With RPBE//rev-vdW-DF2, we obtain for the reaction of adsorbed TiCl$_{4}$ with adsorbed SiI$_{3}$ to adsorbed TiCl$_{3}$ and adsorbed SiClI$_{3}$ on Si/Ti-terminated C54-TiSi$_{2}$(131) (axes a < b < c) (remark: the saddle has no imaginary mode on a rigid slab; close to its periodic image, so may depend on the cell's size; a much lower path may exist; a reactant or product has no intact minimum; further bonds break past the saddle) an energy barrier measured from the isolated adsorbed reactants of 1.93 eV.
With HSE06, we obtain for oxygen interstitial close to the amorphous HfO$_{2}$/amorphous InGaZn$_{4}$O$_{7}$ interface (0.5 Å into the amorphous InGaZn4O7 from interface 1, bonded to 1 Ga + 1 In + 2 Zn at charge 0, bonded to 1 Ga + 1 In + 2 Zn at charge -2) (remark: one site in one model; the defect moves or rebonds away from this site) a M$_{tot}$ (spin) for charge state -1 of 1 Bohr magnetons, a shortest bond distance from the O atom, to a neighbouring Ga, charge state -1 of 1.943 Å, an IAO partial charge on O (charge state -1) of -1.04 e and a peak single-atom spin from Hirshfeld population analysis, on O, in the -1 charge state of 0.56 Bohr magnetons.
With r2SCAN ΔSCF on r2SCAN+rVV10 geometries, we obtain for a Cl atom (in BCl2; bonded to B, and to Pt of the surface) of the adsorbed product of the step BCl3 → BCl2* + Cl* on bare (111)-oriented platinum surface (θ = 0.94 nm⁻²) (remark: not checked against measurements; the program warned about the relaxation's electronic state; the product may have lower forms) a Cl 2p3/2 BE shift (after adding the work function of the surface without adsorbates, reference: Cl attached to B in BCl$_{3}$ vapor) of -2.62 eV, a Cl 2p3/2 BE shift, initial-state part (adsorbate-free surface WF added, reference: Cl bonded to B in gas-phase BCl$_{3}$) of 0.72 eV and an electronic relaxation part of the work-function-corrected chlorine 2p3/2 XPS shift vs. Cl attached to B in BCl$_{3}$ vapour (Φ of the adsorbate-free surface added) of -3.34 eV.
With HSE06 on r2SCAN geometries, we obtain for an O atom (bonded to 4 In; 3.57 Å from the defect) at an O vacancy (charge 0; the missing O was bonded to 4 In; nearest metals In at 2.0 Å, In at 2.1 Å, In at 2.3 Å, In at 2.8 Å and In at 3.4 Å) in amorphous form of In$_{2}$O$_{3}$ (remark: such values missed their lab check; a learned potential made the glass; the structure isn't a minimum in HSE06; it may ionize in a larger cell) a ¹⁷O quadrupolar coupling constant C_Q of -1.83 MHz.
Calculations on a C atom (bonded to 3 H and C; one of 4 alike) of intact adsorbed Hf(OEt)4 on amorphous SiO$_{2}$ with 4.1 Si-CH$_{3}$ groups/nm² (θ = 0.34 nm⁻²) with HSE06 ΔSCF on r2SCAN+rVV10 geometries (remark: its lab check passed, but had no case like this; one small patch, and a learned potential made the glass) yield a C 1s binding energy (referenced to the vacuum level of the adsorbate-free surface, calibrated to one measured line) of 289.43 eV.
With a collision-limit estimate on r2SCAN-D4//PBE0-D3(BJ), we obtain for the gas-phase reaction LaCp2(OiPr) → LaCp2 + OiPr (remark: not checked against measurements) an upper bound on log10(k∞/s⁻¹) at 200 °C of -31.0, an upper bound on log10(k∞/s⁻¹) at 300 °C of -22.2 and an upper bound on log10(k∞/s⁻¹) at 400 °C of -16.0.
With r2SCAN ΔSCF on r2SCAN+rVV10 geometries, we obtain for a Cl atom (bonded to Mo; accepting 2 H bonds from O; one of 4 alike) of intact adsorbed MoCl5 on am-Al$_{2}$O$_{3}$ with a surface OH concentration of 7.2 per nm² (θ = 0.90 nm⁻²) (remark: not checked against measurements; one small patch, and a learned potential made the glass; the surface is metastable, as it has a lower form) a Cl 2p3/2 binding energy shift relative to Cl bonded to H in gas-phase HCl of -3.62 eV, an initial-state contribution to the Cl 2p3/2 core-level shift relative to Cl bonded to H in gas-phase HCl of -0.79 eV and a final-state term of ΔBE(Cl 2p3/2) vs. gas-phase HCl (reference Cl bonded to H) of -2.83 eV.
With r2SCAN, we obtain for a Zn atom (bonded to 4 O; 3.39 Å from the defect) at an O vacancy (charge 0; the missing O was bonded to 1 In and 3 Zn; nearest metals Zn at 1.5 Å, Zn at 1.7 Å, Zn at 1.8 Å, In at 2.8 Å and In at 2.9 Å) in amorphous In-Zn mixed oxide with a molar In-to-Zn ratio of 1:2 (remark: not checked against measurements; a learned potential made the glass; with the core hole its sign may differ) an initial-state ΔBE(Zn 1s) vs. the Zn mean in the defect-free film of 0.04 eV and an initial-state contribution to the Zn 1s binding energy shift, referenced to the same atom with no defect present of -0.03 eV.
With harmonic transition-state theory on optB88-vdW//rev-vdW-DF2, we obtain for dissociation of adsorbed N$_{2}$H$_{4}$ into 2 adsorbed NH$_{2}$ on Mo(321) at an I precoverage of 6.3 nm⁻² (supercell area of 1.11 nm²) (remark: the same calculation in rev-vdW-DF2 missed its lab check on clean surfaces' barriers; the barrier may be too high, as the path starts above the reactants' lowest state) a log10(k$_{1}$/s⁻¹), forward step, T = 200 °C of 5.2, a log10(k$_{1}$/s⁻¹), forward step, T = 300 °C of 6.7, a log10(k$_{1}$/s⁻¹), forward step, T = 400 °C of 7.7 and a log10 of the backward rate constant in site⁻¹ s⁻¹ at 300 °C and unit coverages of -17.3.
Calculations on the $\mathrm{S_{N}}$-$\mathrm{Ca_{Ga}}$ associate in wurtzite gallium nitride (charge +1, spin 1/2, about Cs symmetry, nucleus: Ga with 4 N at 1.90 to 2.02 Å, 2.02 Å from the atom with the most spin) with r2SCAN on HSE06 geometries yield a C$_{Q}$(⁶⁹Ga) of 29.4 MHz and a net unpaired spin inside the atomic Voronoi polyhedron of -0.006 electrons.
With PBEsol on HSE06 geometries, we obtain for an O vacancy (charge +2; 1.4 Å into the amorphous SiO2 from the interface; nearest its centre are Si at 2.2 Å, O at 2.3 Å and O at 2.3 Å) in a stack of SiO$_{2}$/GaN(1$\bar{1}$00) (remark: atoms' shifts narrowly missed their lab check; one small model of the interface) a defect-induced initial-state O 1s binding-energy shift averaged over 2 atoms 3.3 Å from the defect center of 0.73 eV, a change in initial-state Ga 2p binding energy caused by the defect at one atom 3.6 Å from its centre of 0.82 eV, a change in initial-state Ga 2p binding energy caused by the defect at one atom 3.8 Å from its centre of 1.20 eV and a change in initial-state Si 2p binding energy caused by the defect at one atom 3.8 Å from its centre of 0.61 eV.
Calculations on the $\mathrm{V_{As}}$-$\mathrm{Te_{As}}$ associate in zinc-blende gallium arsenide in F$\bar{4}$3m (spin-polarized, total moment 0 μB at charge state +2 and 1 μB at charge state +1) with HSE06 (remark: one charge is never the lowest (negative U)) yield a generalized coordinate change ΔQ, charge states +2/+1 of 6.03 amu^½ Å and a maximum displacement of any atom between the q = +2 and q = +1 geometries of 0.63 Å.
Calculations on an O atom (bonded to 3 Ga; 2.91 Å from the defect) at interstitial H (charge -1; as a hydroxyl; nearest metals Ga at 2.4 Å, Ga at 2.6 Å, Ga at 2.8 Å, Ga at 2.8 Å and Ga at 2.9 Å) in amorphous form of Ga$_{2}$O$_{3}$ with HSE06 on r2SCAN geometries (remark: such values missed their lab check; a learned potential made the glass; metals trap two of the electrons) yield a ¹⁷O quadrupolar coupling constant C_Q of 6.36 MHz.
With HSE06 (relaxed in HSE06), we obtain for interstitial O in amorphous In-Ga-Zn oxide (In:Ga:Zn = 2:1:2) (at a site where it rests at charge 0 as a peroxide ion, with O bonded to Zn at 2.10 Å, In at 2.20 Å, In at 2.23 Å, and O bonded to In at 2.30 Å, In at 2.41 Å, In at 2.44 Å, Fermi level at the conduction band minimum, against ½O2) (remark: a learned potential made the glass; not checked against measurements, and a related check on crystals missed; one site in one model) an E^f (q = 0) of 0.98 eV, an E^f (q = -1) of 0.40 eV and an E^f (q = -2) of -0.90 eV.
With RPBE//r2SCAN+rVV10, we obtain for the reaction Zr* + 4 F* + PEt3(g) → Zr vacancy + ZrF4(PEt3)(g) at a top Zr atom (originally bonded to 6 F; already out on the surface, 6.4 Å from its lattice site) on F-terminated m-ZrO$_{2}$($\bar{1}$11) (18.0 F nm⁻²) (for a reconstructed variant of the surface, lateral cell area 1.33 nm²) (remark: not checked against measurements; the surface has many rebuilt forms, and lower ones may exist; the surface is metastable, as it has a lower form) a ΔE$_{rxn}$ per atom removed (overall reaction) of 0.39 eV.
With r2SCAN on HSE06 geometries, we obtain for Os on Si's site in beta-Si3N4 in P63/m (charge +1, spin 1/2, about Cs symmetry, nucleus: N with 2 Si at 1.73 to 1.75 Å and 1 Os at 1.88 Å, 1.88 Å from the atom with the most spin, mean of 2 alike) (remark: in a test radical the isotropic part was over 25% off the all-electron value) a ¹⁴N Fermi contact hyperfine constant of 8.62 MHz and a ¹⁴N anisotropic hyperfine constant b (A∥ = a + 2b) of 8.54 MHz.
With DLPNO-CCSD(T)/CBS//B3LYP-D4 plus ωB97M-V/SMD solvation, we obtain for the aqueous reaction of HF with SiF$_{3}$–NHSiH$_{3}$ (a molecular model of silicon nitride) to cleave the Si–N linkage (1 M etchant, 2 more waters treated explicitly, associative channel) (remark: this method missed its lab check) a Gibbs free energy of the product complex relative to the separated reactants at 25 °C of -53.8 kJ/mol.
Calculations on single-layer SnS with the SnS structure (at -2% biaxial strain, in a form that is relaxed from a start with the two planes slid opposite ways, and the metals close together between the chalcogens, on the polar form's lattice) with PBEsol (remark: not checked against measurements; the gap closes, so it's sensitive to the k-mesh; it has no polar well) yield an energy relative to the polar phase of 472.43 meV per 4-atom cell.
With optB88-vdW//rev-vdW-DF2, we obtain for the reaction H2O2* → 2 OH* on Ir(111) precovered with 7.8 Cl per nm² (1.03 nm² cell) (remark: the same calculation in rev-vdW-DF2 missed its lab check on clean surfaces' barriers; the saddle has no imaginary mode on a rigid slab; the layer rearranges into a higher form than its reference, and a lower one may exist; the search may have missed a lower arrangement of the layer; any barrier to entering the layer is left out; the saddle is mainly another motion than the bond's breaking) an apparent activation energy relative to the gas-phase reactant of -0.51 eV.
With HSE06 + transition-state theory with a kT/h prefactor, we obtain for a Si₂Ge≡Si• defect at a HfO$_{2}$/SiO$_{2}$ dielectric on Si$_{0.75}$Ge$_{0.25}$(001) pseudomorphic to Si (0.4 Å into the Si0.75Ge0.25 from interface 1, the upper (001) face of Si0.75Ge0.25 against SiO2, total charge -1, reaction: Si-H → H in one of that atom's back bonds) (remark: one path at one site in one model; the bonds that change differ from those named; this method missed its lab check) a log10(k$_{rev}$/s⁻¹) with zero-point energy correction at 125 °C of 9.2 and a log10(k$_{rev}$/s⁻¹) with zero-point energy correction at 400 °C of 10.9.
With PBEsol ΔSCF on HSE06 geometries, we obtain for an O atom (bonded to 2 Si at 1.66 to 1.67 Å with an angle of 142°; 1.7 Å from the defect's centre; 0.1 Å into the amorphous HfO2 from the interface) at a Si dangling bond (backed by two Si and one O) (charge 0; spin moment 1 μB; 0.5 Å into the Si from the interface) in a stack of HfO$_{2}$ on (001) silicon (remark: atoms' shifts narrowly missed their lab check; one small model of the interface; the mean of any spin-split line) a defect-induced shift in the O 1s binding energy of the same atom of -0.09 eV.
Calculations on dissolved In in zirconium nitride in Fm$\bar{3}$m (element-rich limits at μ$_{i}$ = μ$_{i}$(pure element) or where a vacancy formation energy reaches zero, other compounds neglected) with PBEsol on r2SCAN geometries (remark: the same calculation in r2SCAN missed its lab check) yield an equilibrium E$_{a}$ for N-vacancy-assisted diffusion from the ground-state site, Zr-rich of 4.99 eV and a N-rich equilibrium activation enthalpy of diffusion via V_N, with its most stable site as the zero of energy of 13.90 eV.
Calculations on layered hexagonal (held flat) Al0.75Sc0.25N with Hf on 6.25% of the cation sites and compensating vacancies on 2.08% of the cation sites (clamped to the wurtzite phase's (0001) plane at +2% biaxial strain, one quasi-random Al32Sc12Hf3N48 cell) with r2SCAN+rVV10 yield a CN_eff(N) of 4.0 and an average bond length l$_{av}$ of N of 1.958 Å.
Calculations on an ordered monolayer of the alcohol C4H10O (R-OH → RO* + H*, R = butyl, H* on a surface anion) on bare tetragonal SrTiO3(001), TiO2-ended with optB88-vdW on rev-vdW-DF2 geometries (remark: this kind of calculation missed its lab check; at one density or more, protons moved, so the layer isn't quite the equation's product) yield a coverage Γ with the lowest energy per adsorbed molecule (3.3 or 4.95) of 3.30 molecules/nm².